First-principles data

(0001) surface of β-Si3N4 bearing 6.0 NH2 and 6.0 NH per square nanometer, band of the rock of CH3 bonded to C (mixed with the rock of CH2 bonded to C and N; the 3rd highest in wavenumber of 3 such; 2 modes per cell) at the reacting site after the step N-H* + Hf(NEtMe)4 → N-Hf(NEtMe)3* + HNEtMe, 1.5 nm² cell; r²SCAN+rVV10 (remark: not checked against measurements; the product may have lower forms); IR intensity per cell with the field normal to the surface 3.1 km/mol